Calculated properties

DFT-HSE06 gives orthorhombic Ga$_{2}$SiO$_{5}$ [Pnnm] a calculated direct band gap of 4.51 eV, a bandgap calculated with spin–orbit coupling (SOC) of 4.51 eV, a ρ$_{calc}$ of 4.52 g/cm³ and a signed distance to the hull of all other phases (positive above) of 95 meV atom⁻¹.
DFT-r2SCAN gives cubic Ba$_{2}$BiInO$_{6}$(311) surface [Fm$\bar{3}$m] a surface energy σ of 1.09 J/m^2.
DFT-r2SCAN gives Ge2Si [Imma] a shear modulus G of 60 GPa and a modulus of elasticity in tension of 145 GPa.
DFT-r2SCAN gives monoclinic Rb$_{13}$K$_{4}$CuC$_{18}$O$_{18}$N$_{18}$ [C2] a ρ$_{calc}$ of 3.05 g/cm³ and a signed distance to the hull of all other phases (positive above) of 20 meV atom⁻¹.